Simulation summary

the iron uranium sulfide FeU2S5 [C2/c] was studied in r2SCAN, where its frequency of the highest phonon mode equals 341 1/cm, its highest long-wavelength LO phonon frequency ωLO equals 339 1/cm, its mean phonon frequency equals 184 1/cm, its Debye temperature from the mean phonon frequency equals 353 K, its largest gap in the phonon spectrum equals 0 1/cm and its zero-point energy (ZPE) equals 34.2 meV per atom. the lanthanum aluminum silicide LaAlSi2 [P-3m1] was studied in r2SCAN, where its frequency of the highest phonon mode equals 379 1/cm, its mean phonon frequency equals 222 1/cm, its Debye temperature from the mean phonon frequency equals 426 K, its largest gap in the phonon spectrum equals 0 1/cm, its zero-point energy (ZPE) equals 41.3 meV per atom and its specific heat at constant volume at 298 K equals 0.402 J/g·K. Within r2SCAN, BrHOSr [C2/m] is found to have a frequency of the highest phonon mode of 3793 1/cm, a highest long-wavelength LO phonon frequency ωLO of 3793 1/cm, a mean phonon frequency of 532 1/cm, a Debye temperature from the mean phonon frequency of 1020 K, a largest gap in the phonon spectrum of 3142 1/cm and a zero-point energy (ZPE) of 98.8 meV per atom. Within r2SCAN, Na3AlF6 [P21/c] is found to have a frequency of the highest phonon mode of 683 1/cm, a highest long-wavelength LO phonon frequency ωLO of 683 1/cm, a mean phonon frequency of 289 1/cm, a Debye temperature from the mean phonon frequency of 554 K, a largest gap in the phonon spectrum of 96 1/cm and a zero-point energy (ZPE) of 53.7 meV per atom. the barium scandium niobium sulfide Ba2ScNbS6 [R-3m] was studied in r2SCAN (remark: has imaginary modes; may be too low, without LO-TO splitting), where its frequency of the highest phonon mode equals 472 1/cm. As measured, O2Si (P3221) has a Debye temperature of 560 K (quartz, single crystal, low-temperature limit). Within r2SCAN, low quartz (O2Si) is found to have a frequency of the highest phonon mode of 1243 1/cm, a highest long-wavelength LO phonon frequency ωLO of 1243 1/cm, a mean phonon frequency of 567 1/cm, a Debye temperature from the mean phonon frequency of 1087 K, a largest gap in the phonon spectrum of 218 1/cm and a zero-point energy (ZPE) of 105.4 meV per atom. Within r2SCAN+U, the calcium aluminum tungsten oxide Ca2AlWO6 [P2_1/c] is found to have a frequency of the highest phonon mode of 846 1/cm, a mean phonon frequency of 369 1/cm, a Debye temperature from the mean phonon frequency of 708 K, a largest gap in the phonon spectrum of 62 1/cm, a zero-point energy (ZPE) of 68.7 meV per atom and a specific heat at constant volume at 298 K of 0.488 J/g·K. Within r2SCAN, BaO7Te3 [P2_1/c] is found to have a frequency of the highest phonon mode of 792 1/cm, a highest long-wavelength LO phonon frequency ωLO of 792 1/cm, a mean phonon frequency of 313 1/cm, a Debye temperature from the mean phonon frequency of 601 K, a largest gap in the phonon spectrum of 42 1/cm and a zero-point energy (ZPE) of 58.3 meV per atom. Within r2SCAN+U, MnO12P3V2 [C2/c] (remark: has imaginary modes; may be too low, without LO-TO splitting) is found to have a frequency of the highest phonon mode of 1073 1/cm. Within r2SCAN, the neodymium erbium sulfide NdEr3S6 [P2_1/m] is found to have a frequency of the highest phonon mode of 354 1/cm, a highest long-wavelength LO phonon frequency ωLO of 354 1/cm, a mean phonon frequency of 186 1/cm, a Debye temperature from the mean phonon frequency of 356 K, a largest gap in the phonon spectrum of 9 1/cm and a zero-point energy (ZPE) of 34.5 meV per atom. the titanium tin oxide TiSn2O4 [P4_2/mbc] was studied in r2SCAN, where its frequency of the highest phonon mode equals 654 1/cm, its mean phonon frequency equals 306 1/cm, its Debye temperature from the mean phonon frequency equals 587 K, its largest gap in the phonon spectrum equals 0 1/cm, its zero-point energy (ZPE) equals 56.9 meV per atom and its specific heat at constant volume at 298 K equals 0.404 J/g·K. the thulium chromium oxide TmCrO3 [Pnma] was studied in r2SCAN+U, where its frequency of the highest phonon mode equals 711 1/cm, its mean phonon frequency equals 369 1/cm, its Debye temperature from the mean phonon frequency equals 709 K, its largest gap in the phonon spectrum equals 75 1/cm, its zero-point energy (ZPE) equals 68.7 meV per atom and its specific heat at constant volume at 298 K equals 0.349 J/g·K. Within r2SCAN+rVV10, C12H26Cl2N2O2 [P-1] is found to have a frequency of the highest phonon mode of 3431 1/cm, a highest long-wavelength LO phonon frequency ωLO of 3431 1/cm, a mean phonon frequency of 1305 1/cm, a Debye temperature from the mean phonon frequency of 2503 K, a largest gap in the phonon spectrum of 1287 1/cm and a zero-point energy (ZPE) of 242.7 meV per atom. Within r2SCAN, B5F3O7Sr [Cmc2_1] is found to have a frequency of the highest phonon mode of 1510 1/cm, a highest long-wavelength LO phonon frequency ωLO of 1492 1/cm, a mean phonon frequency of 617 1/cm, a Debye temperature from the mean phonon frequency of 1184 K, a largest gap in the phonon spectrum of 77 1/cm and a zero-point energy (ZPE) of 114.7 meV per atom. C2MgMnO6 [R-3] was studied in r2SCAN+U, where its frequency of the highest phonon mode equals 1576 1/cm, its highest long-wavelength LO phonon frequency ωLO equals 1576 1/cm, its mean phonon frequency equals 575 1/cm, its Debye temperature from the mean phonon frequency equals 1104 K, its largest gap in the phonon spectrum equals 322 1/cm and its zero-point energy (ZPE) equals 107.0 meV per atom. Mg3SSe2 [Immm] was studied in r2SCAN, where its frequency of the highest phonon mode equals 355 1/cm, its highest long-wavelength LO phonon frequency ωLO equals 355 1/cm, its mean phonon frequency equals 185 1/cm, its Debye temperature from the mean phonon frequency equals 355 K, its largest gap in the phonon spectrum equals 0 1/cm and its zero-point energy (ZPE) equals 34.4 meV per atom.